Calculated properties

According to HSE, Ag₂BaSiSe₄ in I4̄2m, no. 121 has an a-axis lattice constant of 7.099 Å, a lattice constant c of 8.417 Å, a D_calc of 5.457 g/cc, a nearest-neighbor distance averaged over all atoms of 2.525 Å and a nearest-neighbor distance averaged over Se atoms of 2.274 Å. In the lab, it shows a = 7.066, c = 8.233 Å (tetragonal) and a density of 5.631 g/cm³ (tetragonal, calculated from X-ray cell).

At the HSE level, KAlBiH in P3m1 shows an average volume per atom of 26.7 Å³ per atom.